Compound; Space group; System; Method; Remark; Magnetization M [μB per atom]
Ta2FeIr2CoAl2; #115; -; AM05; -; 0.4
MnRuBr6; C2/m; -0.8% biaxial strain in the (010) plane; hybrid DFT (HSE06); -; 0.9
UCuSn; #194; (0001) plane strained biaxially by +3%; hybrid DFT (HSE06); -; 1.0
UWB4; #65; (001) biaxial strain, ε_∥ = +3%, ε_⊥ = 0; BLYP; doubtful; 0.2
Mn4CoAl5; #123; (001) plane strained biaxially by +0.5%; WC; -; 0.9
AcMnTeO6; #162; -; hybrid DFT (HSE06); not the ground state; 0.3
MnPdPtNi; #47; at the lattice parameters of MnCoPtNi; DFT (PBEsol); doubtful; 1.1
BaYMn4P4; #123; P = 3 GPa; DFT (r2SCAN); -; 0.8
NiGaF5; #71; at the lattice parameters of ZnGaF5; HLE17; -; 0.3
Fe6NiPtN2; #123; P4/mmm configuration, 67% heteroatomic pairs; DFT (PBEsol); -; 1.5
LiCrSe2; R-3m; -; r2SCAN+SOC; -; 0.8
TaWCr2C4; #12; -; DFT (r2SCAN); -; 0.6
Ag2Ni2TeO6; #12; -; HSE12s; -; 0.4
VMnCoPd; Pmmm; -; DFT (PBEsol); doubtful; 0.5
Pt3Ni4Cu; #139; P = 5 GPa; HISS; -; 0.5
TiMnTe4; P-3m1; +3% biaxial strain in the (0001) plane; LDA (VWN); -; 0.5
Fe2CoPd; #139; at the lattice parameters of Fe2CoNi; WC; -; 1.5
GeV2C2Sn; #119; -; hybrid DFT (HSE06); -; 0.6
Cu4O3; I41/amd; -; DFT (r2SCAN); -; 0.3
MnAl; Pm-3m; +1% biaxial strain in the (110) plane; DFT (LDA); -; 1.0
cubic perovskite SrVO3; -; -; DFT (r2SCAN); -; 0.2
MnFe2Pt2Co5; #123; -; BEEF-vdW; -; 1.9
RbLiIrCl6; P312; on the lattice of CsLiIrCl6; MVS; -; 0.1
CoAg; #166; P = 8 GPa; DFT (LDA); -; 0.8